Calculated properties

r2SCAN+rVV10 predicts that a Cl atom (bonded to Si of the surface; one of 2 alike) of reacted Cl2 (split into 2 × Cl (on Si)) on clean Si0.5Ge0.5(100)-p(2×2) with buckled dimers (surface coverage 0.82 nm⁻²) (remark: one random arrangement of the alloy; other products may be lower) has a bond length Cl-Si (to the surface) of 2.09 Å and a height above the adsorbate-free surface's top heavy atom of 1.4 Å.